DFT results

monoclinic Sb3AlAs2P2 [Pm, no. 6] ((2,2) superlattice) was studied in TPSS (remark: doubtful: it includes the strain energy of another functional's geometry), where its formation enthalpy equals 0.0 eV atom⁻¹.